Calculations on BaPt2Au3 (P6/mmm) with r²SCAN yield a unit cell dimension a of 5.739 Å and a c of 4.425 Å.